InAu₃Ca₃ (041) (Cmcm)
functional: r2SCAN
electron work function: 3.19 eV

V6FeAl (Pm-3), (312) surface
functional: r2SCAN
electron work function: 3.91 eV

Mo₄Gd₂LiKO₁₆ (C2/c)
functional: r2SCAN
E_form: -2.61 eV per atom

InLuO₃ (Ibca)
functional: HSE06 with spin-orbit coupling
minimum direct gap minus fundamental gap from HSE06 with spin-orbit coupling: 0.00 eV
SOC-induced band gap narrowing (HSE06): 0.00 eV